crystal & space group & method & formation energy [eV per atom] & measured \\
\hline
monoclinic NaMnO$_2$ & - & hybrid DFT (HSE06) & -1.90 & - \\
Tl$_2$ZnI$_4$ & P2$_1$ & r2SCAN+rVV10 & -0.71 & - \\
Cs2Ge2SiSe5 & P-421m & DFT-PBE & -0.70 & - \\
Co$_3$Cl & I4/mmm & DFT-PBE & -0.07 & - \\
Ru$_2$HfSi & Fm$\bar{3}$m & DFT (r2SCAN) & -0.84 & - \\
Ba$_2$FeRuO$_6$ & I4/mmm & r2SCAN+U & -2.26 & - \\
TlNiCl3 & Pm-3m & HSE06+D3 & -1.23 & - \\
SrFeTeO$_6$ & C2 & r2SCAN+U & -1.83 & - \\
Lu$_2$TeO$_6$ & Pnnm & hybrid DFT (HSE06) & -2.56 & - \\
NaPbIrF6 & P312 & DFT (r2SCAN) & -2.23 & - \\
RbScInSe3 & C2/m & hybrid DFT (HSE06) & -1.41 & - \\
KMnCrTe$_2$ & Cccm & DFT (r2SCAN) & -0.74 & - \\
La$_3$Ir$_7$B$_2$ & R$\bar{3}$m & DFT (r2SCAN) & -0.74 & - \\
Fe$_5$SiB$_2$ & I4/mcm & DFT-PBE & -0.36 & - \\
Li$_4$Ba$_3$Si$_2$N$_6$ & C2/m & DFT (r2SCAN) & -0.97 & - \\
B$_4$C & Cm & DFT-PBE & -0.10 & B4C (R-3m): formation enthalpy -72 kJ/mol \\